Computed values

Task: estimate the PET-MAD-S 1.6 (machine-learned potential) result for the InNaFr₂F₆ (110) surface [Fm-3m] (film 12.7 angstroms in thickness).
Answer: surface energy 0.4 J/m²

Task: estimate the MACE-MPA-0 (machine-learned potential) result for a (010) slab of cobaltite (cobalt arsenide sulfide) (film 5.5 angstroms in thickness).
Answer: surface energy 1.2 J/m²

Task: estimate the PET-OMat-S (machine-learned potential) result for the NbTa₄ (001) surface [I4/m] (film 11.5 angstroms in thickness).
Answer: surface energy 2.4 J/m²

Task: estimate the HSE06 result for the Zr₂HfN (100) surface [Cmc2₁] (film 6.4 angstroms in thickness) (remark: doubtful: it includes the strain energy of another functional's geometry).
Answer: surface energy 2.2 J/m²

Task: estimate the PBEsol result for the CrV₃ (110) surface [P4/mmm] (film 4.1 angstroms in thickness).
Answer: surface energy 2.9 J/m²

Task: estimate the optPBE-vdW result for the AgK₂Cs₃Sb₂ (11-20) surface [R-3m] (film 9.3 angstroms in thickness) (remark: doubtful: it includes the strain energy of another functional's geometry).
Answer: surface energy 0.4 J/m²

Q: What does r2SCAN+D3(BJ)-ATM give for the ZrSnBr₆ (11-20) surface [R-3] (film 13.6 angstroms in thickness) (remark: doubtful: the cells may differ in a second way, such as a distortion that only some of them made, so their differences needn't come from the stated change)?
A: The surface energy is 0.2 J/m².

Q: What does r2SCAN give for the GaInAg₂Se₂Te₂ (100) surface [C2] (film 9.3 angstroms in thickness) (remark: doubtful: the cells may differ in a second way, such as a distortion that only some of them made, so their differences needn't come from the stated change)?
A: The surface energy is 0.4 J/m².

Q: What does r2SCAN+rVV10 give for the RhLiRbF₆ (11-20) surface [P312] (film 7.9 angstroms in thickness)?
A: The surface energy is 0.9 J/m².

Task: estimate the EAM (force field) result for the AlAgMg₆ (100) surface [I4/mmm] (film 4.5 angstroms in thickness).
Answer: surface energy 0.6 J/m²

Task: estimate the r2SCAN result for the Ir₃Ru (111) surface [Pm-3m] (film 11.0 angstroms in thickness).
Answer: surface energy 2.6 J/m²

Task: estimate the PET-MAD-S 1.6 (machine-learned potential) result for the Heusler InNi₂Zr (110) surface (film 4.4 angstroms in thickness).
Answer: surface energy 1.6 J/m²

Task: estimate the PBEsol result for the Ta₂ZrC₃ (010) surface [C2/c] (film 14.3 angstroms in thickness).
Answer: surface energy 3.4 J/m²

Task: estimate the optB86b-vdW result for the AgYS₂ (001) surface [P-42₁m] (film 8.2 angstroms in thickness) (remark: doubtful: it includes the strain energy of another functional's geometry).
Answer: surface energy 0.7 J/m²

Task: estimate the HSE06 result for the GaZnPdRu (110) surface [F-43m] (film 8.5 angstroms in thickness) (remark: doubtful: it includes the strain energy of another functional's geometry).
Answer: surface energy 1.8 J/m²

Task: estimate the MACE-MPA-0 (machine-learned potential) result for the (110) surface of FeRhPdZn [F-43m] (4.2 Å film).
Answer: surface energy 1.4 J/m²

Q: What does r2SCAN+D3(BJ)-ATM give for the Rh₅Ge₃ (100) surface [Pbam] (film 8.1 angstroms in thickness) (remark: doubtful: it includes the strain energy of another functional's geometry)?
A: The surface energy is 1.9 J/m².

Task: estimate the HSE06 result for the SrBaTe₂ (110) surface [P4/mmm] (film 13.6 angstroms in thickness).
Answer: surface energy 0.3 J/m²

Q: What does EAM (force field) give for the CuAuZr (11-20) surface [P-6m2] (film 8.9 angstroms in thickness)?
A: The surface energy is 1.3 J/m².

Task: estimate the SevenNet-0 (machine-learned potential) result for the TiHf₃P₄ (11-20) surface [P3m1] (film 3.6 angstroms in thickness).
Answer: surface energy 1.5 J/m²

Q: What does PBEsol give for the B19 PtTi (110) surface (film 4.7 angstroms in thickness)?
A: The surface energy is 1.8 J/m².

Q: What does r2SCAN give for the Al₄NiRh₂Ir (10-10) surface [R-3m] (film 3.6 angstroms in thickness)?
A: The surface energy is 2.3 J/m².

Q: What does MS2 give for the Ga₃NPAs (100) surface [Imm2] (film 7.4 angstroms in thickness) (remark: doubtful: it includes the strain energy of another functional's geometry)?
A: The surface energy is 0.7 J/m².

Q: What does r2SCAN+rVV10 give for the Mn₄NbZr (10-10) surface [P-3m1] (film 8.3 angstroms in thickness) (remark: doubtful: it includes the strain energy of another functional's geometry)?
A: The surface energy is 2.4 J/m².

Task: estimate the vdW-DF2 result for the ZnPtRhSc (110) surface [F-43m] (film 6.6 angstroms in thickness) (remark: doubtful: it includes the strain energy of another functional's geometry).
Answer: surface energy 1.0 J/m²

Task: estimate the MACE-MPA-0 (machine-learned potential) result for the NiY₂BaO₅ (100) surface [Immm] (film 5.6 angstroms in thickness) (remark: not the ground state).
Answer: surface energy 1.3 J/m²

Task: estimate the rigid-ion Morse (force field) result for the calcium zirconium trioxide (010) surface [Cmcm] (film 15.5 angstroms in thickness).
Answer: surface energy 1.9 J/m²

Task: estimate the r2SCAN result for the (100) surface of InAlPAs [Pmm2] (10.2 Å film).
Answer: surface energy 0.8 J/m²

Task: estimate the SevenNet-0 (machine-learned potential) result for the PtMoTi₃ (001) surface [Cmcm] (film 6.6 angstroms in thickness).
Answer: surface energy 1.9 J/m²

Q: What does PET-OMAD-S (machine-learned potential) give for the (11-20) surface of V4InAlC2 [P-6m2] (4.4 Å film)?
A: The surface energy is 2.6 J/m².

Task: estimate the HSE06 result for the CuTi₆Te₂ (10-10) surface [P-62m] (film 6.1 angstroms in thickness) (remark: doubtful: it includes the strain energy of another functional's geometry).
Answer: surface energy 1.4 J/m²

Task: estimate the AM05 result for the NbScGe (001) surface [P4/nmm] (film 7.4 angstroms in thickness).
Answer: surface energy 1.3 J/m²